Calculated properties

formula  space group  theory  result
Ti2Co3  I4/mmm  r2SCAN meta-GGA  Bader volume averaged over Ti sites 9.7 Å3; Bader volume averaged over Co sites 15.0 Å3
SrAl2S4  Fddd  r2SCAN meta-GGA  11 component of the elastic stiffness tensor in Voigt notation 109 GPa; 12 component of the elastic stiffness tensor in Voigt notation 23.1 GPa; 13 component of the elastic stiffness tensor in Voigt notation 25.4 GPa; 22 component of the elastic stiffness tensor in Voigt notation 91.1 GPa; 23 component of the elastic stiffness tensor in Voigt notation 24.4 GPa; 33 component of the elastic stiffness tensor in Voigt notation 59.5 GPa
Zr2RhZn  Amm2  r2SCAN meta-GGA  4d orbital population per Zr atom (occupied states) 3.1; occupied Zr 4d band center relative to the Fermi level -1.96 eV; 4d orbital population per Rh atom (occupied states) 8.3; occupied Rh 4d band center relative to the Fermi level -2.99 eV; 3d orbital population per Zn atom (occupied states) 9.9; occupied Zn 3d band center relative to the Fermi level -7.34 eV
Zr4AuIn3  P4/mmm  r2SCAN meta-GGA  first-neighbor distance r(Zr–Au) 2.97 angstrom; first-neighbor distance r(In–In) 3.14 angstrom; first-neighbor distance r(Zr–In) 3.14 angstrom